Computed values

TeS2 (C2)
functional: LDA
average volume per atom: 23.2 Å3/atom

orthorhombic MoNi2Ge3 (Pmc2_1, No. 26)
functional: PET-OMat-S (machine-learned potential)
average volume per atom: 14.3 Å3/atom

cubic Pb3SnOs4V4Li4 (P-43m, No. 215)
functional: PBEsol
average volume per atom: 15.1 Å3/atom

tetragonal AlAu3Pd4 (I4/mmm, No. 139)
functional: PET-OMat-S (machine-learned potential)
average volume per atom: 16.1 Å3/atom